DFT results

Within r2SCAN-L, TiNb$_2$Si$_2$C$_5$ [R3m, No. 160] is found to have a cell volume per atom of 12.5 Å^3/atom.